Simulation summary

compound	space group	system	method	remark	result
Li2Mn2TiSe6	P-31m	-	MACE-MPA-0 (machine-learned potential)	-	formation enthalpy -0.86 eV atom⁻¹
CaSn3Se4	Cmmm	neutral Sn-on-Se antisite (next to 1 Ca and 5 Sn), 32-site supercell, all Δμ = 0 relative to the elemental phases	rev-vdW-DF2	doubtful: it includes the strain energy of another functional's geometry	formation energy E_f 2.46 eV